Computed values

Compound  Space group  Case  Method  Remark  Result
α-aluminum(III) oxide  #167  H in an interstitial position paired with a substitutional C impurity at the Al site, charge -1, spin 1/2, about C1 symmetry, nucleus: C with 1 H at 1.05 Å and 2 O at 1.40 to 1.42 Å, part of the defect and with the most spin  r2SCAN on HSE06 geometries  this charge is never the stable one  net spin on the atom (in its Voronoi cell) 0.706 electrons
zinc-blende SiGe  #216  substitutional Cu impurity at the Si site, an ordered alloy, charge 0, spin 1/2, about Cs symmetry, nucleus: Si with 4 Ge at 2.40 to 2.41 Å, 2.4 Å from the atom with the most spin  r2SCAN on HSE06 geometries  not the lowest state that a search found; not HSE06's ground state; probably depends on the cell's size; a mean over unlike nuclei or directions; sensitive to the k-mesh  net spin on the atom (in its Voronoi cell) 0.032 electrons
zinc-blende GaP  F-43m  O on P's site, charge 0, spin 1/2, about C3v symmetry, nucleus: Ga with 4 P at 2.36 Å, 3.87 Å from the atom with the most spin, mean of 3 alike  r2SCAN on HSE06 geometries  -  net spin on the atom (in its Voronoi cell) 0.022 electrons
alpha-quartz silicon(IV) oxide  #154  substitutional P impurity at the Si site paired with a substitutional As impurity at the Si site, charge -1, spin 1/2, about C1 symmetry, nucleus: Si with 4 O at 1.59 to 1.63 Å, 3.11 Å from the atom with the most spin  hybrid DFT (HSE06)  this charge is never the stable one  net spin on the atom (in its Voronoi cell) 0.004 electrons; net s spin on the atom (in its PAW sphere) 0.002 electrons; net p spin on the atom (in its PAW sphere) 0.002 electrons; net d spin on the atom (in its PAW sphere) 0.001 electrons
c-elemental silicon  -  substitutional Ta, charge -1, spin 1, about Td symmetry, nucleus: Si with 4 Si at 2.35 to 2.36 Å, 7.72 Å from the atom with the most spin, mean of 12 alike  PBEsol on HSE06 geometries  -  net spin on the atom (in its Voronoi cell) 0.003 electrons
4H-SiC  P63mc  Al on Si's site next to a vacancy of C, 4H polytype, charge -2, spin 1/2, on the hexagonal site of Si and the quasi-cubic site of C, about Cs symmetry, nucleus: Si with 3 C at 1.90 to 1.94 Å, with the most spin, mean of 2 alike  PBEsol on HSE06 geometries  -  net spin on the atom (in its Voronoi cell) 0.224 electrons
hexagonal lanthanum sesquioxide  -  O-site vacancy, charge +1, spin 1/2, on the O site with 6 La at a mean 2.73 Å, about D3d symmetry, nucleus: La with 7 O at 2.35 to 2.75 Å, 3.82 Å from the atom with the most spin, mean of 6 alike  r2SCAN on HSE06 geometries  -  net spin on the atom (in its Voronoi cell) 0.001 electrons
zinc-blende indium monophosphide  -  In-site vacancy, charge -1, spin 1, about C2v symmetry, nucleus: In with 4 P at 2.55 to 2.57 Å, 2.56 Å from the atom with the most spin, mean of 6 alike  PBEsol on HSE06 geometries  a lower, rearranged state exists; the ground state is unsure  net spin on the atom (in its Voronoi cell) 0.008 electrons
monoclinic HfO2  P21/c  Cu on Hf's site, charge -2, spin 1/2, about C1 symmetry, nucleus: Cu with 4 O at 1.91 to 2.11 Å, part of the defect and with the most spin  r2SCAN on HSE06 geometries  -  net spin on the atom (in its Voronoi cell) 0.672 electrons
beta-trisilicon tetranitride  -  N-site vacancy paired with a substitutional Ti impurity at the Si site, charge -3, spin 1, on the N site with 3 Si at a mean 1.74 Å, about Cs symmetry, nucleus: Si with 4 N at 1.66 to 1.76 Å, 3.3 Å from the atom with the most spin  PBEsol on HSE06 geometries  the ground state is unsure  net spin on the atom (in its Voronoi cell) 0.006 electrons
bixbyite diindium trioxide  #206  substitutional Cu impurity at the In site, charge -1, spin 1/2, on the In site with 6 O at a mean 2.19 Å, about C2 symmetry, nucleus: O with 3 In at 2.07 to 2.14 Å, 2.43 Å from the atom with the most spin, mean of 2 alike  r2SCAN on HSE06 geometries  -  net spin on the atom (in its Voronoi cell) -0.002 electrons
rutile (titanium(IV) oxide)  -  O-site vacancy paired with a substitutional Al impurity at the Ti site, charge 0, spin 1/2, about C1 symmetry, nucleus: Ti with 6 O at 1.91 to 2.01 Å, 3.54 Å from the atom with the most spin  DD-PBE0 on HSE06 geometries  -  net spin on the atom (in its Voronoi cell) 0.027 electrons